Au1 Cu1 In1 Sn1 (space group P3m1)
functional: DFT-r2SCAN
cell volume per atom: 20 Å3/atom